First-principles data

When interstitial C at the Σ75 (3 -4 0)/(2 -11 10) 52.2° asymmetric grain boundary in CsCl-type NiAl (site ranked 2 of 108 by stability with a machine-learned interatomic potential (1 = most stable), 0.81 solute atoms/nm²) is calculated with r²SCAN (remark: not checked against measurements; may depend on the cell's size), the segregation energy ΔE_seg from the energetically preferred site in bulk NiAl (negative = attractive) is -1.82 eV.